Simulation summary

Formula  Space group  System  Theory  Remark  Result  lab value
ZrS<sub>2</sub> (zirconium(IV) sulfide)  #14  (001) surface plane, t<sub>film</sub> = 9.3 Å  HSE06@PBE  -  electron affinity 3.80 eV  -
FeW  #221  -  DFT-PBEsol  -  V/N 13.2 A^3/atom  -
Co<sub>2</sub>Ni<sub>3</sub>(001)  #71  t<sub>film</sub> = 6.1 Å  DFT (LDA)  doubtful: it includes the strain energy of another functional's geometry  surface formation energy 3.63 J m-2  -
B1 cadmium(II) oxide(110)  -  t<sub>film</sub> = 5.0 Å  DFT-r2SCAN  -  ⟨d<sub>NN</sub>⟩ 2.311 Å; extent of the slab's atomic coordinates along the surface normal 3.212 Å; minimum interatomic distance 2.304 Å  -
HfTi3O8  P-4m2  neutral O vacancy (site 3 of 4), 48-atom cell, from the pure elements  SevenNet-0 (machine-learned potential)  -  E<sub>form</sub> 5.15 eV  -
ScInN<sub>2</sub>  #166  zirconium incorporated on the indium sublattice (ZrIn), biaxially strained by +1.6% in the (0001) plane ({111} in cubic notation), substituted fraction 1/7  DFT-r2SCAN  -  energy of substitution -3.32 eV  -
YBi<sub>2</sub>SbS<sub>6</sub>  #8  freestanding sheet, 2-layer-thick film  HSE06@PBE  doubtful  electron affinity 4.61 eV  -
Ge2Sc2Se5  P-3m1  -  rev-vdW-DF2  -  computed bandgap energy 0.81 eV  -
GeCr<sub>2</sub>SiTe<sub>6</sub>  #146  freestanding sheet, 2-layer-thick film  PBE+D3(BJ)  -  net magnetization 0.60 Bohr magnetons per atom  -
AlGaSb<sub>2</sub>  #115  -  DFT-r2SCAN  -  ΔE<sub>mix</sub> vs. F-43m AlSb and F-43m GaSb 4.088 meV atom⁻¹  -
PtNiAl<sub>3</sub>  #156  -  MACE-MPA-0 (machine-learned potential)  -  polycrystalline shear modulus in the Voigt-Reuss-Hill approximation 75.25 GPa; Hill-averaged Young's modulus 192.9 GPa; elastic stiffness constant C<sub>11</sub> 226.9 GPa; elastic stiffness constant C<sub>12</sub> 95.38 GPa; elastic stiffness constant C<sub>13</sub> 97.33 GPa; elastic stiffness constant C<sub>33</sub> 304.2 GPa  -
SnSb<sub>2</sub>Te<sub>4</sub>  #166  -  PET-OMAD-S (machine-learned potential)  doubtful: it includes the strain energy of another functional's geometry  E<sub>form</sub> -0.17 eV atom⁻¹  formation enthalpy -140.4 kJ/mol (298 K, EMF)
ZnS (zinc sulphide)  #136  -  PET-OMat-S (machine-learned potential)  -  E<sub>form</sub> -0.78 eV atom⁻¹  ZnS (phase not stated): formation enthalpy -48.5 kcal/mol (298 K)
wurtzite magnesium selenide(11-20)  -  t<sub>film</sub> = 8.4 Å  PW91  -  computed smallest valence-to-conduction band gap at the same k-point 3.081 eV  bulk MgSe (zincblende, F-43m): band gap 4.0 eV
ZrTa<sub>4</sub>C<sub>5</sub>  #166  neutral missing zirconium atom (VZr), 40-site supercell  DFT-r2SCAN  -  DOS near E<sub>F</sub> (about ±0.4 eV) 0.263 states/eV per atom  -
RuNiSi4  R-3m  -  DFT-PBE  -  DOS near E<sub>F</sub> (about ±0.2 eV) 0.345 states/eV per atom  -
calcite-type zinc carbonate  -  neutral carbon interstitial (C<sub>i</sub>), 40-atom cell, chemical potentials of the pure elements  DFT (LDA)  doubtful: it includes the strain energy of another functional's geometry  E<sub>form</sub> 4.57 eV  -
HgCd2ZnO4  P3m1  (11-20) surface, 8.7 Å film  DFT-PBEsol  -  ionization energy 5.72 eV  -
PdPBr  #19  -  DFT-PBEsol  doubtful: it includes the strain energy of another functional's geometry  E<sub>form</sub> -0.21 eV atom⁻¹  -
PtNi<sub>3</sub>Al<sub>4</sub>(100)  #65  t<sub>film</sub> = 14.6 Å  DFT-r2SCAN  -  E<sub>vac</sub> − E<sub>F</sub> 4.34 eV  -
orthorhombic palladium monogermanide(001)  -  t<sub>film</sub> = 9.5 Å  DFT-PBE  -  E<sub>vac</sub> − E<sub>F</sub> 4.56 eV  -
In<sub>2</sub>GaSbAs<sub>2</sub>(11-20)  #156  t<sub>film</sub> = 4.3 Å  PW91  doubtful: it includes the strain energy of another functional's geometry  surface formation energy 0.31 J m-2  -
Pd<sub>3</sub>CuSn<sub>4</sub>(10-10)  #164  t<sub>film</sub> = 10.7 Å  DFT-PBE  -  DOS near E<sub>F</sub> (about ±0.2 eV) 0.407 states/eV per atom  -
Al<sub>4</sub>PAs<sub>3</sub>  #8  -  DFT-PBE  -  bulk modulus B 71 GPa  -
Pb<sub>3</sub>SeTe<sub>2</sub>(10-10)  #164  t<sub>film</sub> = 3.9 Å  DFT (LDA)  doubtful: it includes the strain energy of another functional's geometry  surface formation energy 0.57 J m-2  -
SrLa  -  slab cut parallel to the (11-20) plane, thickness ≈ 12 Å, Ba substituted for the outermost Sr  PBE+D4  -  E<sub>vac</sub> − E<sub>F</sub> 2.31 eV  -
AuSbTe<sub>2</sub>(11-20)  #160  t<sub>film</sub> = 4.2 Å  DFT-PBEsol  -  electron affinity 3.88 eV  -
Mg3Au  -  (0001) film, about 13 Å thick, with Hg for the outermost Mg  DFT-PBE  -  ⟨d<sub>NN</sub>⟩ 2.776 Å; vertical distance between the top and bottom atoms 11.89 Å; substituent–host NN distance in the slab 2.979 Å  -
GaAl<sub>6</sub>P<sub>5</sub>As<sub>2</sub>  #160  neutral missing aluminum atom (VAl) (site 3 of 6), 42-site supercell  DFT-PBE  doubtful: the moment doesn't fit the electron count, so bands are partly filled on this k-mesh  total spin magnetic moment of the cell 2.075 Bohr magnetons; maximum atom-resolved spin moment 0.237 Bohr magnetons  -
K2PtCl6-type rubidium hexachlorotitanate(111)  -  t<sub>film</sub> = 17.7 Å  DFT-HSE06  -  ionization energy 7.66 eV  -
Sc<sub>3</sub>Al<sub>2</sub>N<sub>5</sub>  #166  oxygen incorporated on the nitrogen sublattice (ON) (next to 3 Al and 3 Sc), 20% O doping  DFT-PBE  -  computed largest energy gap near the Fermi level 0.861 eV; computed energy gap between occupied and unoccupied states 0.000 eV  -
BaClBr(100)  #129  t<sub>film</sub> = 12.3 Å  SCAN  doubtful: it includes the strain energy of another functional's geometry  surface formation energy 0.29 J m-2  -